DFT results

At the PBE level, ordered PbSi₀.₅Ge₁.₅ in #156 (biaxially strained by +2% in the (0001) plane) (remark: doubtful) shows an energy relative to the unstrained cell of 5.584 meV/atom.
At the rev-vdW-DF2 level, GeBi₂Sb₂Te₇ in #164 (ε_[112̄0] = -1.5%, uniaxial) shows an energy relative to the unstrained cell of 1.321 meV/atom and a uniaxial stress, positive in tension of -0.828 GPa.
At the GFN1-xTB (tight binding) level, ordered Sn₀.₂Ge₀.₁Si₀.₇ in #160 (biaxially strained by -3% in the (0001) plane) shows an energy relative to the unstrained cell of 15.68 meV/atom and a mean in-plane stress, positive in tension of -3.558 GPa.
At the PBEsol level, zinc orthostannate in #55 (+1% biaxial strain parallel to (001), zero out-of-plane strain) shows an energy relative to the unstrained cell of 2.582 meV/atom and a mean in-plane stress, positive in tension of 3.495 GPa.
According to non-SCC DFTB (tight binding), stishovite (silica) in #136 (ε_[110] = +3%, uniaxial) has an energy relative to the unstrained cell of 12.12 meV/atom and a uniaxial stress, positive in tension of 16.64 GPa.
According to PBEsol, Ge₂Bi₂Te₅ in #8 (+2% biaxial strain parallel to (100), zero out-of-plane strain) has an energy relative to the unstrained cell of 7.544 meV/atom and a mean in-plane stress, positive in tension of 1.737 GPa.
At the r2SCAN+rVV10 level, Ge₂Ga₂Te₅ in #164 (biaxially strained by -1.2% in the (0001) plane) (remark: doubtful) shows an energy relative to the unstrained cell of 2.393 meV/atom.
At the LDA level, a freestanding sheet of ordered TiS₁.₅Se₀.₅ (uniaxially strained by -2% along a shortest lattice vector) shows an energy relative to the unstrained cell of 3.471 meV/atom and a uniaxial stress, positive in tension of -1.336 N/m.